DFT results

| Compound | Case | Theory | Remark | ΔE_ads relative to the clean surface (positive = weaker adsorption) [eV] |
|---|---|---|---|---|
| Ru(Me-amd)2(CO)2 adsorbed on Ru(10-15) precovered with 5.9 O per nm² | 1.69 nm² cell, Me-amd: N,N'-dimethylacetamidinate | r²SCAN+rVV10//rev-vdW-DF2 | the same calculation in rev-vdW-DF2 missed its lab check on clean surfaces; the layer rearranges into a higher form than its reference, and a lower one may exist; an adsorbed state may be short-lived; the search may have missed a lower arrangement of the layer; it binds differently on the clean surface | 1.74 |